Simulation summary

Q: What does RPBE+D3 give for InAlSe$_{3}$ [Cc]?
A: The formation energy is -0.73 eV atom⁻¹.

Task: estimate the r²SCAN result for a neutral Te monovacancy (V$_{Te}$) (site 2 of 3) in In$_{4}$Te$_{5}$S [Cm] (simulation box of 30 atoms).
Answer: mean outward displacement of first-shell atoms from the defect site 0.062 Å and greatest distance moved by any host atom 1.582 Å